{"compound": "Ru7Ni", "space_group": "P-6m2", "system": "(10-10) biaxial strain, ε = -1%", "method": "GFN1-xTB (tight binding)", "E(ε) − E(0) [meV/atom]": 2.720, "avg. in-plane stress (+ = tension) [GPa]": -3.804}
{"compound": "Rh7Ti", "space_group": "Fm-3m", "system": "(110) biaxial strain, ε∥ = +2%, ε⊥ = 0", "method": "GFN1-xTB (tight binding)", "E(ε) − E(0) [meV/atom]": 15.51, "avg. in-plane stress (+ = tension) [GPa]": 7.650}
{"compound": "Fe2Sb3", "space_group": "R-3c", "system": "(0001) biaxial strain, ε = -1.5%", "method": "hybrid DFT (HSE06)", "remark": "doubtful", "E(ε) − E(0) [meV/atom]": 3.922, "avg. in-plane stress (+ = tension) [GPa]": -1.739}
{"compound": "In2F3", "space_group": "C2/m", "system": "-0.75% biaxial strain in the (001) plane", "method": "SevenNet-l3i5 (machine-learned potential)", "E(ε) − E(0) [meV/atom]": 0.360, "avg. in-plane stress (+ = tension) [GPa]": -0.400}
{"compound": "ZnCu2CrN", "space_group": "P4/mmm", "system": "(001) biaxial strain, ε∥ = -4.5%, ε⊥ = 0", "method": "MACE-MPA-0 (machine-learned potential)", "E(ε) − E(0) [meV/atom]": 46.89, "avg. in-plane stress (+ = tension) [GPa]": -17.20}
{"compound": "PtRu7", "space_group": "Fmm2", "system": "uniaxially strained by +1% along [010]", "method": "GFN1-xTB (tight binding)", "E(ε) − E(0) [meV/atom]": 1.756, "longitudinal stress in uniaxial tension (+) or compression (−) [GPa]": 3.034}
{"compound": "C4H10Cl2N10Zn", "space_group": "C2/c", "system": "(001) biaxial strain, ε = +3.6%", "method": "rVV10", "E(ε) − E(0) [meV/atom]": 2.107, "avg. in-plane stress (+ = tension) [GPa]": 0.757}
{"compound": "Pb2RbCsBr6", "space_group": "P4/mmm", "system": "sheared by +3.6% between the [110] and [001] axes", "method": "DFT (r2SCAN)", "E(ε) − E(0) [meV/atom]": 0.724, "shear component of the stress tensor [GPa]": 0.155}
{"compound": "C18H4Cl4As4S4", "space_group": "P-1", "system": "uniaxially strained by -3% along [001]", "method": "rVV10", "E(ε) − E(0) [meV/atom]": 1.181, "longitudinal stress in uniaxial tension (+) or compression (−) [GPa]": -0.727}
{"compound": "Zn3MgCdO5", "space_group": "P1", "system": "uniaxially strained by +2.4% along [010]", "method": "DFT-PBEsol", "E(ε) − E(0) [meV/atom]": 2.177, "longitudinal stress in uniaxial tension (+) or compression (−) [GPa]": 2.437}
{"compound": "Cu3CoTi4", "space_group": "I4mm", "system": "(001) biaxial strain, ε = +0.8%", "method": "SevenNet-l3i5 (machine-learned potential)", "E(ε) − E(0) [meV/atom]": 0.880, "avg. in-plane stress (+ = tension) [GPa]": 1.261}
{"compound": "coesite (SiO2)", "system": "(010) biaxial strain, ε = -1.6%", "method": "Vashishta (force field)", "E(ε) − E(0) [meV/atom]": 2.029, "avg. in-plane stress (+ = tension) [GPa]": -1.754}
{"compound": "GaAlP2Te4Se4", "space_group": "P1", "system": "uniaxially strained by +1% along [100]", "method": "MACE-MPA-0 (machine-learned potential)", "E(ε) − E(0) [meV/atom]": 0.284, "longitudinal stress in uniaxial tension (+) or compression (−) [GPa]": 0.289}
{"compound": "double perovskite TaLa2NaO6", "system": "(100) biaxial strain, ε = +0.8%", "method": "DFT-PBEsol", "E(ε) − E(0) [meV/atom]": 0.934, "avg. in-plane stress (+ = tension) [GPa]": 1.585}
{"compound": "CrLaCl2F4", "space_group": "I4/mmm", "system": "(001) biaxial strain, ε = +2%", "method": "MACE-MPA-0 (machine-learned potential)", "E(ε) − E(0) [meV/atom]": 10.04, "avg. in-plane stress (+ = tension) [GPa]": 3.180}
{"compound": "Hg2GeTe4", "space_group": "I-4", "system": "(100) biaxial strain, ε∥ = -3%, ε⊥ = 0", "method": "MACE-MPA-0 (machine-learned potential)", "E(ε) − E(0) [meV/atom]": 9.353, "avg. in-plane stress (+ = tension) [GPa]": -1.544}
{"compound": "NbZnAgO4", "space_group": "I-4", "system": "(001) biaxial strain, ε = +1.5%", "method": "PET-OMat-S+D3(BJ) (machine-learned potential)", "E(ε) − E(0) [meV/atom]": 0.614, "avg. in-plane stress (+ = tension) [GPa]": 0.403}
{"compound": "Ru2GeSi", "space_group": "P2_1", "system": "(010) biaxial strain, ε = +2.4%", "method": "r2SCAN+rVV10", "E(ε) − E(0) [meV/atom]": 13.14, "avg. in-plane stress (+ = tension) [GPa]": 6.257}
{"compound": "TlOsBr6", "space_group": "R-3m", "system": "uniaxially strained by +1.5% along [11-20]", "method": "SevenNet-0 (machine-learned potential)", "E(ε) − E(0) [meV/atom]": 0.092, "longitudinal stress in uniaxial tension (+) or compression (−) [GPa]": 0.057}
{"compound": "Ga3Zn", "space_group": "P4/mmm", "system": "uniaxially strained by +1% along [110]", "method": "MACE-MPA-0 (machine-learned potential)", "remark": "doubtful: it relaxed to a cell whose proportions differ from the given one's by over 8%", "E(ε) − E(0) [meV/atom]": 0.096, "longitudinal stress in uniaxial tension (+) or compression (−) [GPa]": 0.163}
{"compound": "famatinite-type GaIn3As4", "space_group": "I-42m", "system": "uniaxially strained by -1.5% along [001]", "method": "DFT-PBEsol", "E(ε) − E(0) [meV/atom]": 0.943, "longitudinal stress in uniaxial tension (+) or compression (−) [GPa]": -0.729}
{"compound": "Sn2LaKO6", "space_group": "P4/mmm", "system": "uniaxially strained by +2.4% along [100]", "method": "MACE-MPA-0 (machine-learned potential)", "E(ε) − E(0) [meV/atom]": 5.299, "longitudinal stress in uniaxial tension (+) or compression (−) [GPa]": 4.976}
{"compound": "Sn2Ge3SSe4", "space_group": "R3m", "system": "+2.4% biaxial strain in the (10-10) plane, other dimensions held", "method": "DFT (r2SCAN)", "E(ε) − E(0) [meV/atom]": 6.149, "avg. in-plane stress (+ = tension) [GPa]": 1.678}
{"compound": "Bi4Ca4O8IBr3", "space_group": "Cm", "system": "(010) biaxial strain, ε∥ = -1.5%, ε⊥ = 0", "method": "MACE-MPA-0 (machine-learned potential)", "E(ε) − E(0) [meV/atom]": 3.397, "avg. in-plane stress (+ = tension) [GPa]": -1.765}